Relaxed structures from a DFT study of an ordered monolayer of the alcohol C18H38O (R-OH → RO* + ½ H2, R = octadecyl) on bare Rh(111)

They can include metastable forms, forms that only their symmetry keeps from distorting, and reference structures, such as a clean host or a free molecule. Many lattices were held, and may come from another functional. Learned potentials proposed many of the starting structures, and made any amorphous part.

A slab (18 C, 37 H, 1 O and 12 Rh atoms), relaxed in rev-vdW-DF2 with the first 6 atoms held:
68
Lattice="0 4.6394 0 -4.0178 -2.3197 0 0 0 48" pbc="T T F"
Rh -1.339 -0.773 1
Rh -2.679 1.546 1
Rh 0 1.546 1
Rh -2.679 -1.547 3.187
Rh -1.339 0.773 3.187
Rh 0 3.093 3.187
Rh -1.345 2.325 5.323
Rh -2.679 0.02 5.388
Rh -0.017 -0.008 5.39
Rh -0.006 1.557 7.477
Rh -2.652 1.564 7.587
Rh -1.344 3.841 7.593
O -1.942 2.648 9.248
H -3.713 -1.006 9.849
C -2.845 -1.566 10.278
H -3.254 2.156 10.745
H -1.905 0.281 10.904
C -2.121 -0.723 11.317
H -1.143 3.439 11.514
H -3.886 -0.139 12.443
C -2.915 -0.639 12.621
H -3.168 -1.667 12.947
H -1.998 1.125 13.507
C -2.18 0.063 13.763
H -1.177 -0.393 13.883
H -3.932 0.439 14.985
C -2.937 -0.039 15.087
H -3.142 -1.107 15.296
H -2.041 1.648 16.122
C -2.204 0.564 16.285
H -1.193 0.115 16.359
H -3.957 0.802 17.537
C -2.95 0.343 17.601
H -3.126 -0.743 17.735
H -2.077 1.979 18.728
C -2.224 0.885 18.832
H -1.207 0.448 18.88
C -2.964 0.587 20.135
H -3.978 1.035 20.095
H -3.125 -0.507 20.218
H -2.097 2.179 21.325
H -1.221 0.648 21.416
C -2.24 1.082 21.387
H -3.126 -0.363 22.73
C -2.976 0.734 22.681
H -3.992 1.175 22.658
C -2.25 1.198 23.944
H -2.113 2.298 23.909
H -1.228 0.769 23.957
C -2.977 0.814 25.232
H -3.996 1.25 25.223
H -3.121 -0.285 25.257
H -1.226 0.824 26.507
C -2.247 1.255 26.501
H -2.108 2.355 26.483
H -3.115 -0.244 27.799
C -2.973 0.856 27.785
H -3.994 1.289 27.78
H -2.102 2.387 29.045
H -1.226 0.853 29.065
C -2.246 1.288 29.058
H -3.12 -0.21 30.347
C -2.976 0.887 30.34
H -3.994 1.322 30.328
C -2.245 1.319 31.61
H -2.116 2.415 31.641
H -1.24 0.868 31.663
H -2.794 1.021 32.517

A slab (18 C, 37 H, 1 O and 12 Rh atoms), relaxed in rev-vdW-DF2 with the first 6 atoms held:
68
Lattice="0 4.6394 0 -4.0178 -2.3197 0 0 0 48" pbc="T T F"
Rh -1.339 -0.773 1
Rh -2.679 1.546 1
Rh 0 1.546 1
Rh -2.679 -1.547 3.187
Rh -1.339 0.773 3.187
Rh 0 3.093 3.187
Rh -2.679 -0.005 5.35
Rh -0.015 -0.009 5.369
Rh -1.343 2.333 5.372
Rh -2.673 1.53 7.498
Rh -0.001 1.518 7.529
Rh -1.347 3.846 7.617
O -1.465 3.686 9.567
H -3.572 -0.986 9.671
C -2.655 -0.599 10.229
H -2.78 0.506 10.274
H -2.579 2.314 11.498
C -2.604 -1.227 11.619
H -1.63 -0.941 12.057
H -0.68 1.148 12.203
C -3.718 -0.834 12.585
H -3.776 0.268 12.659
H -3.393 2.109 13.889
C -3.445 -1.426 13.969
H -2.435 -1.108 14.292
H -1.435 0.899 14.806
C -0.424 1.268 15.065
H -0.508 2.37 15.128
C -4.011 -1.607 16.423
H -3.928 1.929 16.358
H -2.986 -1.247 16.643
H -1.924 0.681 17.418
C -0.905 1.08 17.594
H -1.015 2.181 17.645
C -0.366 0.561 18.927
H -0.258 4.098 18.876
H -3.358 -1.367 19.076
H -2.239 0.51 20.022
C -1.219 0.927 20.141
H -1.346 2.027 20.183
H -0.489 3.975 21.417
C -0.613 0.437 21.456
H -3.606 -1.472 21.557
H -2.446 0.386 22.613
C -1.426 0.811 22.695
H -1.56 1.911 22.727
C -0.778 0.342 23.998
H -0.649 3.881 23.969
H -3.772 -1.558 24.067
H -2.584 0.296 25.195
C -1.565 0.728 25.25
H -1.705 1.827 25.271
C -0.89 0.28 26.547
H -0.758 3.819 26.533
H -3.884 -1.616 26.591
H -2.676 0.25 27.771
C -1.657 0.683 27.806
H -1.799 1.783 27.812
H -3.962 -1.636 29.13
C -0.966 0.255 29.101
H -0.829 3.795 29.099
H -2.742 0.234 30.333
C -1.725 0.668 30.362
H -1.868 1.766 30.356
C -1.02 0.247 31.651
H -0.015 0.696 31.719
H -0.895 3.792 31.697
H -1.586 0.558 32.544

A slab (18 C, 37 H, 1 O and 12 Rh atoms), relaxed in rev-vdW-DF2 with the first 6 atoms held:
68
Lattice="0 4.6394 0 -4.0178 -2.3197 0 0 0 48" pbc="T T F"
Rh -1.339 -0.773 1
Rh -2.679 1.546 1
Rh 0 1.546 1
Rh -2.679 -1.547 3.187
Rh -1.339 0.773 3.187
Rh 0 3.093 3.187
Rh -1.326 2.322 5.333
Rh -4.002 -2.296 5.381
Rh -2.647 -0.008 5.382
Rh -2.657 1.556 7.49
Rh -0.006 1.554 7.575
Rh -1.328 3.856 7.567
O -0.373 2.878 9.188
H -1.18 1.421 10.442
C -1.072 2.522 10.398
H -2.092 2.952 10.366
H -0.178 4.14 11.496
H -3.305 0.289 11.6
C -0.305 3.046 11.602
C -1.016 2.729 12.919
H -2.037 3.161 12.898
H -1.156 1.633 13.013
H -0.114 4.344 14.042
C -0.274 3.252 14.148
H -3.28 0.482 14.187
H -2.02 3.423 15.417
C -1.007 2.973 15.459
H -1.17 1.882 15.565
H -0.116 -0.05 16.595
H -3.276 0.731 16.73
C -0.272 3.496 16.693
H -2.021 -1.002 17.963
C -1.004 3.199 18
H -1.154 2.104 18.092
H -0.142 0.17 19.166
C -0.278 3.712 19.243
H -3.273 0.965 19.275
H -2.026 -0.822 20.515
C -1.008 3.381 20.545
H -1.154 2.285 20.614
H -0.143 0.331 21.736
H -3.283 1.12 21.83
C -0.285 3.873 21.798
H -2.041 -0.675 23.06
H -1.171 2.43 23.145
C -1.023 3.527 23.091
H -0.166 0.462 24.309
H -3.305 1.251 24.384
C -0.307 4.003 24.355
H -2.068 -0.568 25.613
C -1.048 3.639 25.641
H -1.19 2.54 25.683
H -0.194 0.564 26.87
H -3.332 1.354 26.937
C -0.335 4.105 26.91
H -2.097 -0.472 28.165
H -1.223 2.634 28.226
C -1.078 3.732 28.192
H -0.222 0.646 29.436
H -3.365 1.432 29.493
C -0.366 4.187 29.466
H -2.129 -0.394 30.717
C -1.112 3.808 30.745
H -1.26 2.712 30.769
H -0.259 0.715 32.027
C -0.39 4.259 32.015
H -3.404 1.487 32.081
H -0.946 3.977 32.922

A slab (36 C, 74 H, 2 O and 28 Rh atoms), relaxed in rev-vdW-DF2 with the first 14 atoms held:
140
Lattice="-6.6964 -6.9591 0 4.0178 -2.3197 0 0 0 48" pbc="T T F"
Rh -2.678 -7.732 1
Rh -4.018 -5.413 1
Rh -1.339 -5.413 1
Rh -2.679 -3.093 1
Rh 0 -3.093 1
Rh 2.679 -3.093 1
Rh 1.339 -0.773 1
Rh -5.357 -6.186 3.187
Rh -2.678 -6.186 3.187
Rh 0 -6.186 3.187
Rh -1.339 -3.866 3.187
Rh 1.339 -3.866 3.187
Rh 0 -1.546 3.187
Rh 2.679 -1.546 3.187
Rh -4.029 -6.97 5.34
Rh -1.343 -6.968 5.329
Rh -2.679 -4.632 5.334
Rh 1.331 -2.322 5.338
Rh -0.022 -4.64 5.397
Rh -1.325 -2.321 5.388
Rh 3.989 -2.315 5.426
Rh -5.363 -7.711 7.509
Rh -4.009 -5.419 7.458
Rh -2.66 -3.132 7.499
Rh -2.649 -7.726 7.608
Rh -1.348 -5.448 7.581
Rh 0.031 -3.084 7.586
Rh 2.661 -3.061 7.614
O -2.14 -6.521 9.26
O 1.309 -3.06 9.282
H 1.232 -5.159 9.545
H -4.224 -4.791 9.849
C 1.184 -4.188 10.138
C -1.228 -6.967 10.275
H -5.489 -6.792 10.291
H 0.169 -4.17 10.582
H -0.769 -1.976 10.744
H -1.163 -6.142 11.015
C -5.678 -5.932 10.966
H -2.75 -8.224 11.151
C -1.769 -1.946 11.217
H -1.953 -4.09 11.438
H 2.206 -3.351 11.837
H -3.833 -5.874 12.101
C -2.02 -3.187 12.079
C -4.906 -6.088 12.28
H 2.172 -1.254 12.299
H 0.954 -5.487 12.451
C -5.026 -7.461 12.937
H -0.029 -3.354 12.924
H -1.237 -7.635 12.993
H 0.608 -0.808 12.982
C -1.08 -3.334 13.272
H -1.287 -5.48 13.442
H -1.168 -2.442 13.922
C -1.375 -4.588 14.094
C -4.423 -7.482 14.344
H -3.42 -7.01 14.319
H 3.087 -2.521 14.33
H -2.431 -4.567 14.428
H 1.416 -2.434 14.898
H -5.039 -6.845 15.009
H 0.594 -4.777 14.973
C 2.395 -1.92 14.95
C -0.462 -4.758 15.307
H -0.664 -6.907 15.453
H -0.557 -3.872 15.965
C -0.759 -6.022 16.113
H -0.165 -1.534 16.339
H -1.816 -6.005 16.446
C 2.89 -1.92 16.397
H -2.857 -8.311 16.464
H 2.163 -3.906 16.853
H -2.808 -3.887 16.989
H 2.165 -1.375 17.033
C -0.917 -1.007 16.958
C 0.154 -6.196 17.325
H -4.055 -6.027 17.46
H 0.057 -5.314 17.988
C -4.152 -5.146 18.124
H 0.504 -2.959 18.342
C -0.473 -1.031 18.421
H -1.189 -7.455 18.461
H 0.462 -0.449 18.534
H -1.192 -3.029 18.835
H -2.181 -5.33 18.996
H 2.788 -2.833 19.043
C -0.259 -2.445 18.96
C -3.236 -5.32 19.335
H -3.428 -7.471 19.468
H -3.332 -4.439 19.999
C -3.522 -6.59 20.133
H 1.14 -4.415 20.346
C 0.169 -2.484 20.427
H -4.577 -6.579 20.473
H 1.104 -1.903 20.554
H -0.558 -4.481 20.833
H -1.549 -6.776 21.002
C 0.377 -3.901 20.961
H -0.593 -1.969 21.045
C -2.603 -6.768 21.342
H -2.79 -8.919 21.468
H -2.7 -5.889 22.009
C -2.889 -8.041 22.136
C 0.8 -3.937 22.43
H -2.257 -3.555 22.364
H -3.945 -8.034 22.472
H 1.736 -3.358 22.556
H 0.063 -5.927 22.858
H -4.937 -5.906 23.016
C 1.001 -5.35 22.976
H 0.037 -3.416 23.042
C -1.976 -8.221 23.349
H 0.522 -1.093 23.461
H -2.079 -7.345 24.019
C -6.284 -7.179 24.133
H -1.658 -5.004 24.406
C -2.588 -3.05 24.444
H 3.37 -2.537 24.454
H -1.644 -2.483 24.555
H -3.351 -5.019 24.913
H -4.327 -7.36 25.043
C -2.404 -4.455 25.014
H 0.678 -4.829 25.05
C -5.389 -7.369 25.358
H 1.155 -2.561 25.434
H -5.511 -6.505 26.04
C 1.014 -1.704 26.118
H -0.053 -1.718 26.408
H -1.105 -6.466 26.475
C -1.963 -4.462 26.479
H -0.998 -3.93 26.57
H -2.796 -6.404 27.02
C -1.832 -5.872 27.053
H -2.688 -3.881 27.079
H 2.955 -1.875 27.102
C 1.884 -1.887 27.361
H 1.673 -2.843 27.867
H -1.493 -5.857 28.101
H 1.71 -1.077 28.088

A slab (36 C, 74 H, 2 O and 28 Rh atoms), relaxed in rev-vdW-DF2 with the first 14 atoms held:
140
Lattice="-6.6964 -6.9591 0 4.0178 -2.3197 0 0 0 48" pbc="T T F"
Rh -2.678 -7.732 1
Rh -4.018 -5.413 1
Rh -1.339 -5.413 1
Rh -2.679 -3.093 1
Rh 0 -3.093 1
Rh 2.679 -3.093 1
Rh 1.339 -0.773 1
Rh -5.357 -6.186 3.187
Rh -2.678 -6.186 3.187
Rh 0 -6.186 3.187
Rh -1.339 -3.866 3.187
Rh 1.339 -3.866 3.187
Rh 0 -1.546 3.187
Rh 2.679 -1.546 3.187
Rh -1.337 -6.954 5.331
Rh -0.004 -4.629 5.333
Rh 0.001 -0.005 5.329
Rh -3.991 -6.968 5.37
Rh -2.7 -4.617 5.424
Rh -1.327 -2.328 5.385
Rh 1.34 -2.305 5.392
Rh -2.684 -7.743 7.528
Rh -1.378 -5.399 7.503
Rh 2.69 -3.102 7.498
Rh -3.997 -5.402 7.554
Rh -2.726 -3.071 7.604
Rh -0.004 -3.111 7.607
Rh 1.334 -0.809 7.553
O -5.359 -6.196 9.011
O 0.688 -4.21 9.307
H -1.079 -5.358 9.536
C -0.25 -4.866 10.148
H -3.587 -8.671 10.29
C -5.478 -6.158 10.438
H 0.271 -5.703 10.65
H -1.449 -3.142 10.636
H -1.411 -7.417 10.745
H -0.081 -0.908 10.685
C -2.765 -9.101 10.899
H -4.604 -6.686 10.867
C -0.93 -3.963 11.167
H -2.699 -5.197 11.328
H -0.165 -3.502 11.819
C -1.913 -4.796 12
H 1.534 -1.992 12.243
C -3.012 -8.83 12.382
H -1.385 -5.683 12.401
H -2.974 -7.737 12.565
H 2.306 -3.504 12.725
H 0.93 -5.475 12.808
C 2.343 -2.408 12.874
H -6.214 -6.947 12.99
H -4.345 -5.302 13.24
C -2.569 -4.063 13.171
C -3.557 -4.948 13.935
H -1.786 -3.704 13.865
H -0.079 -2.167 14.221
H -3.034 -5.86 14.282
C 2.077 -2.073 14.34
H -4.572 -7.934 14.479
H 0.683 -3.684 14.714
H -0.718 -5.665 14.791
C 0.732 -2.586 14.849
H 2.889 -2.491 14.967
C -0.193 -6.578 15.133
H -1.967 -7.821 15.197
H -3.424 -3.91 15.829
C -1.177 -7.472 15.89
H -4.67 -6.065 16.233
H -1.688 -2.343 16.199
C 0.469 -2.241 16.314
H 0.514 -1.142 16.447
H -2.348 -5.866 16.747
H -0.919 -3.857 16.69
C -0.874 -2.758 16.825
H 1.283 -2.655 16.941
C -1.822 -6.779 17.091
H -3.597 -8.017 17.177
H -1.03 -6.427 17.779
C -2.801 -7.665 17.862
H -2.276 -8.576 18.209
H 0.722 -4.845 18.175
C -1.139 -2.416 18.291
H -1.097 -1.317 18.425
H -3.966 -6.051 18.713
H -2.522 -4.037 18.667
C -2.481 -2.938 18.802
H -0.324 -2.828 18.917
C -3.437 -6.96 19.061
H 1.486 -1.238 19.169
H -2.639 -6.602 19.74
C -4.41 -7.84 19.846
H -0.885 -5.033 20.159
H 2.815 -1.79 20.194
C 1.272 -4.915 20.267
H 1.311 -3.816 20.4
H -0.103 -6.54 20.653
H -5.567 -6.222 20.699
C -0.066 -5.44 20.783
H -1.928 -3.004 20.892
C -5.038 -7.13 21.046
H -0.115 -1.406 21.16
H -4.236 -6.773 21.721
C 0.689 -1.052 21.834
H -2.481 -5.224 22.164
C -0.322 -5.092 22.249
H 1.219 -1.963 22.176
H -0.287 -3.992 22.375
H -3.141 -8.716 22.704
H -1.684 -6.721 22.667
C -1.652 -5.62 22.784
H 0.503 -5.493 22.869
C 0.067 -0.349 23.041
H 2.31 -3.9 23.149
H -5.824 -6.958 23.716
C -0.898 -1.239 23.823
H -0.368 -2.156 24.146
H -4.051 -5.422 24.199
C -1.893 -5.255 24.249
H -1.872 -4.154 24.359
H -3.223 -6.898 24.71
H 1.98 -1.955 24.731
C -3.206 -5.795 24.812
H -1.054 -5.636 24.862
C 2.506 -2.877 25.047
H 0.719 -4.086 25.132
H 3.315 -2.547 25.727
C 1.536 -3.778 25.811
H -1.958 -2.389 26.099
H -1.586 -7.991 26.262
C -3.438 -5.417 26.276
H -3.459 -4.315 26.368
H -4.708 -7.11 26.802
C -4.728 -6.009 26.842
H 0.414 -2.188 26.8
H -2.576 -5.756 26.88
C 0.951 -3.116 27.057
H 0.239 -3.781 27.573
H 1.744 -2.853 27.775
H -4.888 -5.714 27.891

A slab (36 C, 74 H, 2 O and 28 Rh atoms), relaxed in rev-vdW-DF2 with the first 14 atoms held:
140
Lattice="-6.6964 -6.9591 0 4.0178 -2.3197 0 0 0 48" pbc="T T F"
Rh -2.678 -7.732 1
Rh -4.018 -5.413 1
Rh -1.339 -5.413 1
Rh -2.679 -3.093 1
Rh 0 -3.093 1
Rh 2.679 -3.093 1
Rh 1.339 -0.773 1
Rh -5.357 -6.186 3.187
Rh -2.678 -6.186 3.187
Rh 0 -6.186 3.187
Rh -1.339 -3.866 3.187
Rh 1.339 -3.866 3.187
Rh 0 -1.546 3.187
Rh 2.679 -1.546 3.187
Rh -4.026 -6.955 5.339
Rh -2.671 -4.635 5.329
Rh 1.339 -2.33 5.327
Rh -1.339 -6.938 5.378
Rh 0.027 -4.651 5.398
Rh -1.316 -2.338 5.401
Rh 3.998 -2.328 5.372
Rh -5.372 -7.688 7.494
Rh -2.686 -7.725 7.521
Rh -4.062 -5.423 7.502
Rh -1.388 -5.42 7.595
Rh -2.667 -3.163 7.561
Rh 0.074 -3.077 7.558
Rh 2.667 -3.048 7.588
O -1.941 -4.248 9.258
O 1.395 -3.146 9.259
H -3.796 -5.192 9.641
H 1.095 -1.081 9.614
C -2.892 -4.782 10.185
C 1.307 -2.048 10.164
H -3.299 -8.528 10.348
H 0.297 -5.166 10.614
H -2.416 -5.642 10.696
H 0.417 -2.226 10.801
C 2.553 -1.852 11.01
C -3.34 -3.719 11.178
H -1.385 -2.895 11.535
H 2.824 -2.809 11.493
H -4.687 -6.789 11.556
H -0.174 -6.452 11.754
C -4.395 -7.731 12.062
C -2.218 -3.309 12.131
H -2.344 -7.113 12.4
H -1.818 -4.213 12.632
H 1.002 -3.696 12.71
H 1.426 -1.065 12.677
C -3.213 -7.463 12.992
C 1.376 -4.617 13.196
H -2.892 -8.41 13.467
H -3.883 -5.495 13.597
H -0.64 -1.572 13.585
H 0.519 -5.022 13.77
C -3.548 -6.436 14.074
C -1.507 -1.952 14.163
H -1.527 -5.759 14.451
H -4.417 -6.8 14.658
H -1.153 -2.879 14.655
H 1.789 -2.312 14.741
C -2.395 -6.133 15.029
C 2.131 -3.245 15.23
H -2.055 -7.069 15.512
H -3.107 -4.174 15.612
H 0.129 -0.233 15.619
H 1.262 -3.619 15.806
C -2.769 -5.109 16.101
C 3.275 -2.925 16.195
H -0.762 -4.412 16.505
H -3.645 -5.481 16.669
H -0.403 -1.539 16.683
H -4.134 -7.923 16.781
C -1.635 -4.79 17.074
C 2.903 -1.899 17.266
H -1.293 -5.722 17.564
H -2.366 -2.834 17.643
H -1.777 -8.171 17.663
H 2.032 -2.272 17.841
C -2.027 -3.766 18.138
C -2.651 -8.543 18.234
H -0.024 -3.06 18.553
H -6.333 -7.16 18.722
H -2.905 -4.141 18.702
H -3.368 -6.584 18.821
C -0.9 -3.438 19.118
C -3.028 -7.52 19.306
H -0.56 -4.367 19.615
H -1.019 -6.82 19.714
H 2.38 -3.8 19.679
H -3.901 -7.896 19.876
C -1.299 -2.41 20.177
C -1.891 -7.206 20.279
H 0.699 -1.692 20.598
H -2.177 -2.786 20.739
H -5.566 -5.824 20.757
H -2.623 -5.258 20.885
C -0.175 -2.079 21.16
C -2.28 -6.197 21.361
H 0.171 -3.009 21.65
H 3.081 -2.454 21.737
H -0.276 -5.491 21.779
H -3.152 -6.585 21.924
C -0.58 -1.062 22.227
C -1.147 -5.887 22.339
H -5.29 -7.267 22.638
H -0.799 -6.828 22.809
H 2.57 -3.775 22.795
H -1.902 -3.954 22.964
C 0.546 -0.721 23.203
C -1.54 -4.891 23.431
H 0.916 -1.652 23.676
H -2.927 -8.08 23.817
H 0.449 -4.14 23.824
H -2.4 -5.295 24.001
C -2.548 -9.007 24.289
C -0.398 -4.57 24.396
H -4.589 -5.908 24.7
H -0.016 -5.51 24.838
H 3.294 -2.468 24.856
H -1.217 -2.683 25.072
C -5.441 -6.339 25.264
C -0.791 -3.604 25.515
H -5.055 -7.266 25.73
H 1.184 -2.789 25.815
H -2.224 -6.75 25.886
H -1.601 -4.055 26.121
C -1.85 -7.678 26.357
C 0.378 -3.233 26.429
H -3.883 -4.576 26.814
H -2.709 -8.104 26.91
H 0.803 -4.154 26.869
H -0.419 -1.325 27.128
C -4.745 -5.023 27.337
C -0.009 -2.261 27.543
H -4.386 -5.928 27.854
H -1.06 -6.627 28.106
H -0.779 -2.696 28.201
H 0.858 -1.999 28.17

A slab (18 C, 37 H, 1 O and 16 Rh atoms), relaxed in rev-vdW-DF2 with the first 8 atoms held:
72
Lattice="2.6785 4.6394 0 -5.3571 0 0 0 0 48" pbc="T T F"
Rh -2.679 1.546 1
Rh 0 1.546 1
Rh -1.339 3.866 1
Rh 1.339 3.866 1
Rh -4.018 0.773 3.187
Rh -1.339 0.773 3.187
Rh -2.679 3.093 3.187
Rh 0 3.093 3.187
Rh -1.338 2.323 5.348
Rh -5.337 0.013 5.427
Rh -2.674 0.004 5.35
Rh -4.015 2.32 5.351
Rh -2.706 1.528 7.501
Rh 1.366 3.873 7.504
Rh -0.026 1.553 7.613
Rh -1.342 3.844 7.6
O -0.712 2.709 9.267
H 1.217 3.467 9.679
H -3.101 0.652 10.039
C 0.232 3.258 10.192
C -0.266 4.537 10.84
H 0.441 2.475 10.949
H -1.254 4.355 11.302
H -0.966 0.567 11.387
H -2.465 2.519 11.707
C -1.952 0.43 11.873
C -2.394 1.752 12.501
H 0.874 4.315 12.67
H -3.416 1.637 12.915
H -0.434 2.348 13.205
H -1.957 4.337 13.488
C -1.458 2.232 13.612
C -1.895 3.546 14.26
H -1.385 1.448 14.39
H -2.924 3.432 14.656
H 0.063 4.098 14.998
H -4.095 1.479 15.24
C -0.97 4.005 15.387
C -4.07 0.692 16.019
H -0.928 3.222 16.169
H 0.247 0.606 16.392
H -2.118 1.216 16.794
H 1.779 3.257 17.004
C -3.16 1.139 17.164
C -3.574 2.473 17.786
H -3.144 0.357 17.947
H 0.737 2.4 18.144
H -1.626 2.972 18.585
H -0.383 0.394 18.769
C -2.674 2.911 18.941
C 2.282 4.253 19.553
H -2.679 2.131 19.727
H 1.232 4.196 19.903
H -3.805 0.089 20.368
H 0.149 2.172 20.538
C -4.857 0.043 20.715
C 0.112 1.391 21.322
H -2.2 3.905 21.503
H -0.945 1.352 21.655
H -3.304 1.839 22.168
H 0.676 3.939 22.331
C 0.996 1.804 22.499
C 0.612 3.152 23.107
H -4.405 1.023 23.281
H -0.452 3.124 23.418
H -2.822 3.578 23.998
H -1.533 1.063 24.154
C 1.473 3.55 24.307
C -1.604 0.259 24.905
H 1.403 2.763 25.081
H -2.647 0.239 25.265
H -0.962 0.536 25.756

A slab (18 C, 37 H, 1 O and 16 Rh atoms), relaxed in rev-vdW-DF2 with the first 8 atoms held:
72
Lattice="-2.6785 -4.6394 0 4.0178 -2.3197 0 0 0 48" pbc="T T F"
Rh 1.339 -5.413 1
Rh 0 -3.093 1
Rh 2.679 -3.093 1
Rh 1.339 -0.773 1
Rh -1.339 -3.866 3.187
Rh 1.339 -3.866 3.187
Rh 0 -1.547 3.187
Rh 2.679 -1.547 3.187
Rh 1.34 -6.954 5.345
Rh 2.675 -4.64 5.344
Rh 1.339 -2.32 5.342
Rh -0.02 -4.629 5.426
Rh 1.349 -5.412 7.516
Rh 2.686 -3.088 7.467
Rh 0.011 -3.094 7.603
Rh 1.352 -0.787 7.615
O 0.682 -1.972 9.256
H 3.217 -2.907 9.835
H 2.154 -5.108 9.99
C -0.21 -1.44 10.25
C -1.159 -2.494 10.8
H -0.588 -3.404 11.064
H 0.431 -1.026 11.056
H 0.294 -5.482 11.685
H 1.595 -3.333 11.738
C 2.075 -4.294 12.005
C 1.015 -5.277 12.502
H 1.493 -6.249 12.731
H 2.777 -4.063 12.831
H -0.204 -3.802 13.519
H 1.153 -1.317 13.452
C 0.27 -4.778 13.74
C 1.89 -1.114 14.255
H 1.002 -4.575 14.548
H 2.364 -2.09 14.475
H -0.639 -1.787 15.222
H -1.992 -4.275 15.281
C -1.519 -5.251 15.5
C 0.102 -1.585 16.022
H 0.576 -2.562 16.241
H -0.78 -5.05 16.301
H 1.592 -4.571 16.991
H 2.921 -2.424 17.051
C -0.624 -1.082 17.269
C 2.335 -4.375 17.789
H -1.21 -3.034 18.003
H 0.116 -0.884 18.069
H -0.191 -5.045 18.77
H 1.14 -2.898 18.829
C 1.613 -3.877 19.041
C 0.558 -4.851 19.564
H 1.032 -5.83 19.773
H 2.358 -3.68 19.839
H -0.629 -3.375 20.614
H 0.716 -0.879 20.572
C -0.154 -4.354 20.822
C -1.204 -5.327 21.357
H 0.598 -4.157 21.613
H 1.949 -1.668 21.559
H 1.645 -6.167 22.422
H 2.973 -3.655 22.406
C -1.898 -4.828 22.625
C -0.267 -1.156 23.176
H -1.135 -4.634 23.404
H 0.203 -2.14 23.363
H 1.252 -4.148 24.269
H 2.616 -1.995 24.271
C 3.086 -2.979 24.461
C 2.043 -3.951 25.012
H -0.152 -0.479 25.225
H 2.5 -4.921 25.267
H 1.559 -3.557 25.92

A slab (18 C, 37 H, 1 O and 16 Rh atoms), relaxed in rev-vdW-DF2 with the first 8 atoms held:
72
Lattice="2.6785 4.6394 0 -5.3571 0 0 0 0 48" pbc="T T F"
Rh -2.679 1.546 1
Rh 0 1.546 1
Rh -1.339 3.866 1
Rh 1.339 3.866 1
Rh -4.018 0.773 3.187
Rh -1.339 0.773 3.187
Rh -2.679 3.093 3.187
Rh 0 3.093 3.187
Rh -2.678 0.003 5.344
Rh -4.015 2.32 5.344
Rh -1.341 2.319 5.347
Rh -5.354 0.002 5.463
Rh -2.682 1.547 7.516
Rh -0.001 1.52 7.582
Rh -1.367 3.877 7.582
Rh 1.351 3.878 7.561
O 0.018 3.099 9.023
H -2.378 0.692 10.188
C 0.224 3.207 10.439
H 1.283 2.955 10.633
H -0.412 2.447 10.934
C -0.098 4.61 10.934
H -3.874 0.116 10.954
H -2.363 2.399 12.106
H -1.052 0.196 12.207
C -2.155 0.253 12.303
C -2.538 1.619 12.874
H 0.243 4.101 13.026
H -3.627 1.642 13.083
H -0.677 1.975 13.909
H -2.039 4.12 13.938
C -1.762 1.983 14.14
C -2.143 3.344 14.722
H -1.909 1.198 14.907
H -3.217 3.339 14.998
H -4.3 1.234 15.739
H -0.234 3.755 15.651
C -1.305 3.74 15.938
C -4.366 0.458 16.528
H -1.394 2.961 16.72
H -0.073 0.436 16.838
H -2.438 0.904 17.401
H 1.508 2.999 17.535
C -3.5 0.87 17.718
C -3.89 2.22 18.32
H -3.553 0.089 18.501
H 0.409 2.181 18.649
H -1.951 2.675 19.166
H -0.68 0.127 19.32
C -3.008 2.636 19.498
C 1.962 3.985 20.104
H -3.048 1.856 20.282
H 0.906 3.945 20.439
H -1.452 4.439 20.943
H -0.172 1.892 21.109
C -2.508 4.4 21.278
C -0.215 1.107 21.889
H -2.544 3.618 22.061
H -1.273 1.069 22.217
H -3.634 1.551 22.745
H 0.339 3.647 22.914
C 0.664 1.513 23.072
C 0.278 2.857 23.687
H -4.738 0.726 23.849
H -0.784 2.826 24
H -3.153 3.282 24.573
H -1.866 0.764 24.739
C 1.142 3.251 24.886
C 0.743 4.598 25.488
H 1.076 2.461 25.657
H -0.298 4.576 25.851
H -1.29 0.234 26.338
